At the LAK level, PbSi5C2Ge4 [Pm, #6] (remark: doubtful: it includes the strain energy of another functional's geometry) shows a formation energy of 0.43 eV/atom.
At the PET-OMat-S (machine-learned potential) level, Pt2Co2SiGe [Pm, #6] shows a formation energy of -0.36 eV/atom.
According to rev-vdW-DF2, PtSn4Te10 [P-3m1, #164] (at 8 GPa) has a change in volume of -10.89 %.
According to r2SCAN, MoCrMg2O8 [I-4m2, #119] (remark: doubtful) has a volume of 11.8 Å³/atom.